Computed values

AlB4N5 in I-4 | r2SCAN meta-GGA | lowest zone-center optical phonon frequency (negative if imaginary) 466.0 cm^-1 | κ<sub>l</sub>,avg (300 K) 172.9 W/m-K | phonon thermal conductivity perpendicular to the c-axis at 300 K 173.2 W/m-K | κ<sub>L</sub>,c(300 K) 172.2 W/m-K | isotopically pure lattice thermal conductivity κ<sub>pure</sub> at 300 K, averaged over x, y and z 188.1 W/m-K
W-Ru compound W<sub>5</sub>Ru<sub>3</sub> in Cmmm | PET-OMat-S (machine-learned potential) | lowest zone-center optical phonon frequency (negative if imaginary) 92.60 cm^-1
KCd2InSe4 in I-42m, +3% biaxial strain in the (001) plane | DFT (PBEsol) (remark: doubtful: it relaxed to a cell whose proportions differ from the given one's by over 8%) | lowest zone-center optical phonon frequency (negative if imaginary) 34.70 cm^-1
Ba2SrBi2 in P-3m1 | vdW-DF2 | lowest zone-center optical phonon frequency (negative if imaginary) 45.75 cm^-1
GaAl2BSb4 in Pm | DFT (PBEsol) | lowest zone-center optical phonon frequency (negative if imaginary) 50.64 cm^-1
ordered Cd<sub>0.75</sub>Zn<sub>0.25</sub>Te in Amm2, uniaxially strained by -1.5% along [100] | DFT (PBEsol) | lowest zone-center optical phonon frequency (negative if imaginary) 26.83 cm^-1
SrMgZn<sub>2</sub>Ge<sub>2</sub> (strontium magnesium zinc germanide) in P-3m1 | HSE06 hybrid DFT | lowest zone-center optical phonon frequency (negative if imaginary) 49.37 cm^-1
HgIn<sub>2</sub>PbCl<sub>4</sub> (mercury indium lead chloride) in C2/m | PET-OMAD-S (machine-learned potential) | lowest zone-center optical phonon frequency (negative if imaginary) 15.97 cm^-1
PbBrI in R-3m | rVV10 | lowest zone-center optical phonon frequency (negative if imaginary) 19.67 cm^-1
TiTa<sub>3</sub>Si<sub>2</sub> (titanium tantalum silicide) in Fmm2, biaxially strained by +0.5% in the (001) plane | PET-OMat-S (machine-learned potential) | lowest zone-center optical phonon frequency (negative if imaginary) 103.4 cm^-1
ordered Cs<sub>2</sub>AuP<sub>0.5</sub>Sb<sub>0.5</sub> in Amm2 | DFT (PBEsol) | lowest zone-center optical phonon frequency (negative if imaginary) 27.44 cm^-1
Ge2Sn5Si in Cmm2, +3% biaxial strain in the (001) plane, other dimensions held | GFN1-xTB (tight binding) (remark: doubtful: it relaxed to a cell whose proportions differ from the given one's by over 8%) | lowest zone-center optical phonon frequency (negative if imaginary) 32.86 cm^-1
LuO<sub>2</sub> (lutetium oxide) in P-1 | r2SCAN meta-GGA | lowest zone-center optical phonon frequency (negative if imaginary) 64.61 cm^-1
Ir-Rh-Zn-Al compound IrRhZnAl in F-43m, biaxially strained by -1.6% in the (110) plane | DFT (PBEsol) | lowest zone-center optical phonon frequency (negative if imaginary) 175.4 cm^-1
LuBS<sub>3</sub> in C2/m, fixed LaBS<sub>3</sub> cell | r2SCAN meta-GGA | lowest zone-center optical phonon frequency (negative if imaginary) 54.40 cm^-1 | orientationally averaged electronic relative permittivity ε<sub>r</sub>,∞ 6.271 | isotropically averaged refractive index n(λ → ∞) 2.504
Si in C2/m | DFT (PBEsol) | lowest zone-center optical phonon frequency (negative if imaginary) 71.02 cm^-1 | κ<sub>l</sub>,avg (300 K) 47.49 W/m-K | isotopically pure lattice thermal conductivity κ<sub>pure</sub> at 300 K, averaged over x, y and z 48.94 W/m-K [expt.: Si (diamond, Fd-3m): thermal conductivity 1.5 W/(cm K)]
ordered In<sub>0.25</sub>Ga<sub>0.75</sub>P<sub>0.75</sub>Sb<sub>0.25</sub> in Pm | BEEF-vdW | lowest zone-center optical phonon frequency (negative if imaginary) 46.31 cm^-1
La-Sc-Ga compound LaScGa<sub>2</sub> in P4/mmm | optB88-vdW | lowest zone-center optical phonon frequency (negative if imaginary) 77.81 cm^-1
Zr-Pt-Ni-Cu compound ZrPtNiCu in Pmmm | SevenNet-0 (machine-learned potential) | lowest zone-center optical phonon frequency (negative if imaginary) 77.27 cm^-1
Li<sub>2</sub>H<sub>4</sub>O<sub>2</sub>BrI in Pmm2 | r2SCAN+D3(BJ) | lowest zone-center optical phonon frequency (negative if imaginary) 46.72 cm^-1 | orientationally averaged electronic relative permittivity ε<sub>r</sub>,∞ 3.026 | isotropically averaged refractive index n(λ → ∞) 1.740
Sr-Al-Bi compound SrAl<sub>2</sub>Bi<sub>2</sub> in P6<sub>3</sub>/mmc | r2SCAN meta-GGA | lowest zone-center optical phonon frequency (negative if imaginary) 30.87 cm^-1
Al2PAsO8 in Cmmm | SevenNet-l3i5 (machine-learned potential) | lowest zone-center optical phonon frequency (negative if imaginary) 186.4 cm^-1
NbSe (niobium selenide) in P-6m2 | r2SCAN meta-GGA | lowest zone-center optical phonon frequency (negative if imaginary) 256.7 cm^-1
LaYSnSe in R3m | PET-MAD-S 1.6 (machine-learned potential) | lowest zone-center optical phonon frequency (negative if imaginary) 96.40 cm^-1
ordered AlSeBr<sub>0.25</sub>Cl<sub>0.25</sub>I<sub>0.5</sub> in P1, fixed Al<sub>4</sub>Te<sub>4</sub>BrClI<sub>2</sub> cell | r2SCAN+D3(BJ) | lowest zone-center optical phonon frequency (negative if imaginary) 23.32 cm^-1
V-Ru compound V<sub>5</sub>Ru in Cmmm, biaxially strained by -0.75% in the (100) plane | PET-OMAD-S (machine-learned potential) | lowest zone-center optical phonon frequency (negative if imaginary) 212.9 cm^-1
Ta-Mn-Ru compound TaMn<sub>4</sub>Ru in F-43m, under biaxial strain of +2% in the (111) plane, other dimensions fixed | HSE06 hybrid DFT (remark: doubtful: the cell isn't fully relaxed) | lowest zone-center optical phonon frequency (negative if imaginary) 143.2 cm^-1
BaZrSi<sub>2</sub>O<sub>7</sub> in C2 | rigid-ion Morse (force field) | lowest zone-center optical phonon frequency (negative if imaginary) 38.58 cm^-1
CsZnScF<sub>6</sub> (cesium zinc scandium fluoride) in P312 | DFT (PBEsol) | lowest zone-center optical phonon frequency (negative if imaginary) 57.12 cm^-1 | orientationally averaged electronic relative permittivity ε<sub>r</sub>,∞ 2.157 | isotropically averaged refractive index n(λ → ∞) 1.469 | optical birefringence (extraordinary minus ordinary) -0.041
HgBe<sub>3</sub>S<sub>2</sub>Se<sub>2</sub> in Pmm2 | PET-OMat-S (machine-learned potential) | lowest zone-center optical phonon frequency (negative if imaginary) 33.35 cm^-1
ordered Mg<sub>0.25</sub>Zn<sub>0.75</sub>Se in P-43m | r2SCAN+D4 | lowest zone-center optical phonon frequency (negative if imaginary) 69.99 cm^-1 | orientationally averaged electronic relative permittivity ε<sub>r</sub>,∞ 5.780 | isotropically averaged refractive index n(λ → ∞) 2.404 | optical birefringence (extraordinary minus ordinary) 0.000
In3SbTe2 in Immm, at 2 GPa | DFT (PBEsol) | lowest zone-center optical phonon frequency (negative if imaginary) 42.37 cm^-1